First-principles data

r2SCAN+rVV10 run on C16H22Cl2N2O6PdS2 (space group P-1) finished: energy above hull = 232 meV/atom, cohesive energy = 4.55 eV/atom, density = 1.79 g/cm³